- barium titanate (001) (space group C2/c, #15), 11.9 Å thin film: GGA-PBEsol CBM depth below vacuum 1.7 eV; vs experimental value: BaTiO3 (phase not stated): electron affinity = 3.82 eV (conduction band minimum relative to vacuum)
- FrLiPo (100) (space group P4/nmm, #129), 10.3 Å thin film: r²SCAN CBM depth below vacuum 2.0 eV
- dicalcium manganate, slab model of the (010) surface, ~14 Å thick, indexed on the ordered crystal's axes: HSEsol CBM depth below vacuum 2.8 eV
- ordered Hg0.5Zn0.5Se0.5Te0.5 (11-20) (space group P3m1, #156), 4.3 Å thin film: HISS CBM depth below vacuum 3.3 eV
- InGaAs2 (space group Pmc21), (010) surface, 14.4 Å film: MGGAC CBM depth below vacuum 3.9 eV
- ordered PbSe0.5Te0.5 (100) (space group I4_1/amd, #141), 15.7 Å thin film: HISS+SOC CBM depth below vacuum 4.4 eV
- Bi2Te2Se (100) (space group P2_1/m, #11), 12.3 Å thin film: HISS CBM depth below vacuum 4.6 eV
- Ba2H3I (11-20) (space group P-3m1, #164), 8.9 Å thin film: GGA-PBEsol CBM depth below vacuum 1.3 eV